junction between AlGaAs (87.5% Al) and GaAsSb (12.5% Sb) grown on GaAs(001)
functional: HSE06 + SOC
ΔE_c (GaAs0.875Sb0.125 relative to Al0.875Ga0.125As): -0.183 eV
ΔE_v (Al0.875Ga0.125As relative to GaAs0.875Sb0.125): -0.725 eV
calculated bandgap of Al0.875Ga0.125As: 1.96 eV
calculated bandgap of GaAs0.875Sb0.125: 1.06 eV

hexagonal Co(10-10) covered by cubic Co2MnSi(211)
functional: r²SCAN+rVV10
separation work: 5.40 J m⁻²
minimum distance across the interface d_min: 2.37 Å
ΔΦ (Co2MnSi relative to Co): -0.544 eV

B32 LiGa(110) covered by cubic LiZn(110), fit 2
functional: r²SCAN+rVV10
separation work: 2.02 J m⁻²
minimum distance across the interface d_min: 2.61 Å
ΔΦ (LiZn relative to LiGa): -0.303 eV

P-4m2 AlInP2(112) [zincblende (110)] on I-42d CuGaS2(101), fit 2
functional: r²SCAN+rVV10
separation work: 1.04 J m⁻²
minimum distance across the interface d_min: 2.18 Å
interface dipole barrier: -0.103 eV